SCAN predicts that the Ir-Rh-Ga-Al compound IrRhGa8Al2 (#97) (remark: doubtful: it includes the strain energy of another functional's geometry) has an energy of mixing ΔE_mix (reference states: IrGa4Al and RhGa4Al, both in space group I4/mcm) of -1.423 meV/atom.